DFT results

| crystal | symmetry | theory | result |
|---|---|---|---|
| monoclinic MnMg5Se2Te4 | Cm, no. 8 | PBE | calculated density 3.730 g/cm^3; average distance from each atom to its closest neighbor 2.649 Å; lattice constant a 7.727 Å; cell parameter along the b axis 13.44 Å; lattice parameter c 7.244 Å; lattice parameter β (conventional cell) 90.05 deg |
| hexagonal TaSTe | P-6m2, no. 187 | PBE+D3(BJ) | atomic volume 21.4 A^3/atom |